Computed values

1. Ta5Sb4 (001) surface (I4/m), slab thickness = 5.3 Å: HSE06 electron work function 4.59 eV
2. V2Ga2O7 (010) surface (C2/m), slab thickness = 4.3 Å: r2SCAN electron work function 4.64 eV
3. Mg6PtAg2 (P-3m1), (10-10) surface, 8.1 Å film: r2SCAN (remark: doubtful: the cells may differ in a second way, such as a distortion that only some of them made, so their differences needn't come from the stated change) electron work function 3.77 eV
4. TiRh (Cmcm), (001) surface, 8.5 Å film: PBEsol electron work function 4.46 eV
5. VTi4Ge3 (101) surface (I4/mcm), slab thickness = 4.4 Å: HSE12s electron work function 3.89 eV
6. HgAsP (11-20) surface (R3m), slab thickness = 20.3 Å: mTASK (remark: doubtful: the cells may differ in a second way, such as a distortion that only some of them made, so their differences needn't come from the stated change) electron work function 4.75 eV
7. PtSeTe (010) surface (P2_1/m), slab thickness = 7.8 Å: mBEEF electron work function 5.31 eV
8. Mg3AuAg2 (P4/mmm), (110) surface, 9.3 Å film: mBEEF electron work function 4.16 eV